First-principles data

Calculations on C13H10Ag3As2NO5 (P-1) with r2SCAN+rVV10 yield a DOS effective mass m*_DOS (holes) of 5.4 mₑ, a valence band effective density of states Nv at room temperature of 3.1e+20 cm⁻³ and a VB1–VB2 splitting of 0.11 eV.
Calculations on TlH2I (Pmmn, orthorhombic) with r2SCAN+rVV10 yield a DOS effective mass m*_DOS (holes) of 3.0 mₑ, a valence band effective density of states Nv at room temperature of 1.3e+20 cm⁻³ and a VB1–VB2 splitting of 0.00 eV.
Calculations on molybdenum oxytrifluoride (Cm, monoclinic) with r2SCAN+U+rVV10 yield a DOS effective mass m*_DOS (holes) of 14 mₑ, a valence band effective density of states Nv at room temperature of 1.3e+21 cm⁻³ and a splitting between the top valence band and the next same-spin band of 0.68 eV.
With r2SCAN+rVV10, we obtain for palladium nitrate (P21/c, monoclinic) a DOS effective mass m*_DOS (holes) of 8.6 mₑ, a valence band effective density of states Nv at room temperature of 6.4e+20 cm⁻³ and a VB1–VB2 splitting of 0.15 eV.
Calculations on the thallium copper oxide Tl3CuO2 (Pnnm, orthorhombic) with r2SCAN+rVV10 yield a DOS effective mass m*_DOS (holes) of 0.65 mₑ, a valence band effective density of states Nv at room temperature of 1.3e+19 cm⁻³ and a VB1–VB2 splitting of 0.28 eV.
Calculations on CaOBr2 (Cm, monoclinic) with r²SCAN yield a DOS effective mass m*_DOS (holes) of 2.0 mₑ, a valence band effective density of states Nv at room temperature of 7.1e+19 cm⁻³ and a VB1–VB2 splitting of 0.19 eV.
Calculations on SrMg2I6 (C2/m) with r2SCAN+rVV10 yield a DOS effective mass m*_DOS (holes) of 2.1 mₑ, a valence band effective density of states Nv at room temperature of 7.5e+19 cm⁻³ and a VB1–VB2 splitting of 0.00 eV.
With r2SCAN+rVV10, we obtain for α-TiP (Ti(HPO4)2·H2O) a DOS effective mass m*_DOS (holes) of 9.2 mₑ, a valence band effective density of states Nv at room temperature of 7e+20 cm⁻³ and a VB1–VB2 splitting of 0.00 eV.
With r2SCAN+rVV10, we obtain for C7H4CoO2S (C2/c, monoclinic) a DOS effective mass m*_DOS (holes) of 6.9 mₑ, a valence band effective density of states Nv at room temperature of 4.5e+20 cm⁻³ and a splitting between the top valence band and the next same-spin band of 0.02 eV.
Calculations on LiNO2·H2O (P21/c, monoclinic) with r2SCAN+rVV10 yield a DOS effective mass m*_DOS (holes) of 16 mₑ, a valence band effective density of states Nv at room temperature of 1.5e+21 cm⁻³ and a VB1–VB2 splitting of 0.00 eV.
Calculations on the sodium palladium chloride NaPdCl4 (P21/c, monoclinic) with r2SCAN+rVV10 yield a DOS effective mass m*_DOS (holes) of 12 mₑ, a valence band effective density of states Nv at room temperature of 1.1e+21 cm⁻³ and a splitting between the top valence band and the next same-spin band of 0.00 eV.
Calculations on the zinc iridium bromide Zn2IrBr8 (C2/m, monoclinic) with r2SCAN+rVV10 yield a DOS effective mass m*_DOS (holes) of 6.7 mₑ, a valence band effective density of states Nv at room temperature of 4.3e+20 cm⁻³ and a splitting between the top valence band and the next same-spin band of 0.00 eV.
With r2SCAN+rVV10, we obtain for Ca2CdBr6 (C2/m) a DOS effective mass m*_DOS (holes) of 2.3 mₑ, a valence band effective density of states Nv at room temperature of 8.5e+19 cm⁻³ and a VB1–VB2 splitting of 0.04 eV.
With r2SCAN+rVV10, we obtain for Sn2S3 (P21/m) a DOS effective mass m*_DOS (holes) of 0.69 mₑ, a valence band effective density of states Nv at room temperature of 1.4e+19 cm⁻³ and a VB1–VB2 splitting of 0.39 eV.
With r2SCAN+rVV10, we obtain for ordered Mg0.5Cd0.5Br2 (C2/m, monoclinic) a DOS effective mass m*_DOS (holes) of 3.8 mₑ, a valence band effective density of states Nv at room temperature of 1.9e+20 cm⁻³ and a VB1–VB2 splitting of 0.02 eV.
Calculations on the mercury tin sulfide Hg2Sn3S8 (C2/m, monoclinic) with r2SCAN+rVV10 yield a DOS effective mass m*_DOS (holes) of 1.8 mₑ, a valence band effective density of states Nv at room temperature of 5.9e+19 cm⁻³ and a VB1–VB2 splitting of 0.12 eV.